DFT results

With r2SCAN, we obtain for La$_2$NiGa$_3$ (space group Pmm2) a D(E) averaged from about 0.2 eV below to about 0.2 eV above E$_F$ of 0.878 states/eV per atom, an unscreened plasma energy averaged over polarisation directions of 3.227 eV and a directionally averaged resistivity–mean free path product of 15.52 10⁻¹⁶ Ω m². With PBEsol, we obtain for CdGaSbSe (space group R3m) a lowest Γ-point phonon frequency excluding acoustic modes (imaginary reported as negative) of 38.53 cm^-1. With HSE03, we obtain for GdSnAl$_3$ (space group I4mm) a calculated E$_{gap}$ of 0.00 eV. With PET-OMat-S (machine-learned potential), we obtain for Y$_3$Ag$_2$Ga (space group P4/mmm) a V/N of 23.8 Å^3/atom.